DFT results

orthorhombic SnRb2As2 [No. 72], electrons in the conduction band / r2SCAN + SOC / Seebeck coefficient S at T = 600 K and doping concentration 1e+18 cm⁻³: -678 μV K⁻¹ / Seebeck coefficient S at T = 600 K and doping concentration 1e+19 cm⁻³: -483 μV K⁻¹ / Seebeck coefficient S at T = 600 K and doping concentration 1e+20 cm⁻³: -305 μV K⁻¹ / Seebeck coefficient S at T = 600 K and doping concentration 1e+21 cm⁻³: -145 μV K⁻¹
monoclinic TaBaF7 [No. 11], electrons in the conduction band / HSE06 + SOC (remark: The electrons are so heavy that they may hop rather than move in bands, which the calculation assumes) / Seebeck coefficient S at T = 600 K and doping concentration 1e+18 cm⁻³: -818 μV K⁻¹ / Seebeck coefficient S at T = 600 K and doping concentration 1e+19 cm⁻³: -619 μV K⁻¹ / Seebeck coefficient S at T = 600 K and doping concentration 1e+20 cm⁻³: -421 μV K⁻¹ / Seebeck coefficient S at T = 600 K and doping concentration 1e+21 cm⁻³: -220 μV K⁻¹
rhombohedral ordered BaZr0.5Ti0.5S3 [No. 166], mobile holes (h⁺) / r2SCAN + SOC (remark: The undoped crystal's own electrons and holes change the coefficient by 10 μV/K or more up to 10¹⁸ per cm³ at 300 K, up to 10¹⁹ at 600 K and up to 10²⁰ at 900 K, and the second set's often at heavier doping and lower temperature too. Those values, of which some even have their sign reversed, hang on the gap, and on giving electrons and holes the same relaxation time. r2SCAN usually makes a gap too narrow. HSE06 gives these bands a gap of 0.64 eV) / Seebeck coefficient S at T = 600 K and doping concentration 1e+18 cm⁻³: -61 μV K⁻¹ / Seebeck coefficient S at T = 600 K and doping concentration 1e+19 cm⁻³: 132 μV K⁻¹ / Seebeck coefficient S at T = 600 K and doping concentration 1e+20 cm⁻³: 233 μV K⁻¹ / Seebeck coefficient S at T = 600 K and doping concentration 1e+21 cm⁻³: 122 μV K⁻¹
tetragonal Sr4As2O [No. 139], mobile holes (h⁺) / r2SCAN + SOC / Seebeck coefficient S at T = 600 K and doping concentration 1e+18 cm⁻³: 641 μV K⁻¹ / Seebeck coefficient S at T = 600 K and doping concentration 1e+19 cm⁻³: 443 μV K⁻¹ / Seebeck coefficient S at T = 600 K and doping concentration 1e+20 cm⁻³: 249 μV K⁻¹ / Seebeck coefficient S at T = 600 K and doping concentration 1e+21 cm⁻³: 97 μV K⁻¹
β-zinc tetraborate, electrons in the conduction band / r2SCAN + SOC / Seebeck coefficient S at T = 600 K and doping concentration 1e+18 cm⁻³: -537 μV K⁻¹ / Seebeck coefficient S at T = 600 K and doping concentration 1e+19 cm⁻³: -340 μV K⁻¹ / Seebeck coefficient S at T = 600 K and doping concentration 1e+20 cm⁻³: -159 μV K⁻¹ / Seebeck coefficient S at T = 600 K and doping concentration 1e+21 cm⁻³: -57 μV K⁻¹
monoclinic Pb3GeO5 [No. 4], mobile holes (h⁺) / r2SCAN + SOC / Seebeck coefficient S at T = 600 K and doping concentration 1e+18 cm⁻³: 695 μV K⁻¹ / Seebeck coefficient S at T = 600 K and doping concentration 1e+19 cm⁻³: 497 μV K⁻¹ / Seebeck coefficient S at T = 600 K and doping concentration 1e+20 cm⁻³: 303 μV K⁻¹ / Seebeck coefficient S at T = 600 K and doping concentration 1e+21 cm⁻³: 130 μV K⁻¹
Pb2O3 [R-3], electrons / r2SCAN + SOC / Seebeck coefficient S at T = 600 K and doping concentration 1e+18 cm⁻³: -626 μV K⁻¹ / Seebeck coefficient S at T = 600 K and doping concentration 1e+19 cm⁻³: -428 μV K⁻¹ / Seebeck coefficient S at T = 600 K and doping concentration 1e+20 cm⁻³: -235 μV K⁻¹ / Seebeck coefficient S at T = 600 K and doping concentration 1e+21 cm⁻³: -81 μV K⁻¹
orthorhombic Na2RbBO3 [No. 59], mobile holes (h⁺) / HSE06 + SOC / Seebeck coefficient S at T = 600 K and doping concentration 1e+18 cm⁻³: 747 μV K⁻¹ / Seebeck coefficient S at T = 600 K and doping concentration 1e+19 cm⁻³: 549 μV K⁻¹ / Seebeck coefficient S at T = 600 K and doping concentration 1e+20 cm⁻³: 352 μV K⁻¹ / Seebeck coefficient S at T = 600 K and doping concentration 1e+21 cm⁻³: 169 μV K⁻¹